Simulation summary

Compound  Case  Functional  Remark  Segregation energy from a substitutional site in bulk RuAl (negative if bound) [eV]
Ru-site W at the [1-10] symmetric tilt Σ3 (111) grain boundary in CsCl-type RuAl  Ru-site substitution, d = 2.6 Å from the GB plane, GB area per solute 0.62 nm²  r²SCAN  not checked against measurements  -0.56